Calculated properties

Within DFT-HSE06, a neutral Te antisite on the Cd site (Te(Cd)) (site 5 of 7) in rhombohedral Cd7STe6 [R3m] (supercell of 42 atoms) is found to have a theoretical widest gap in the density of states around EF of 1.297 eV and a theoretical E_LUMO − E_HOMO of 1.297 eV.
Zn replacing Cd (Zn(Cd)) (site 2 of 3) in rhombohedral Cd3InO6Sc [R3m] (substituted fraction x = 1/12) was studied in r2SCAN+rVV10, where its theoretical widest gap in the density of states around EF equals 0.861 eV and its theoretical E_LUMO − E_HOMO equals 0.861 eV.
The neutral O vacancy (V(O)) (4-fold site) in trigonal Ac2O3 [P-3m1] (supercell of 30 atoms) was studied in DFT-HSE06, where its theoretical widest gap in the density of states around EF equals 3.287 eV and its theoretical E_LUMO − E_HOMO equals 1.236 eV.
Within DFT (LDA), the neutral Se vacancy (V(Se)) in orthorhombic HNaSe [Ama2] (supercell of 24 atoms) is found to have a theoretical widest gap in the density of states around EF of 2.571 eV and a theoretical E_LUMO − E_HOMO of 2.571 eV.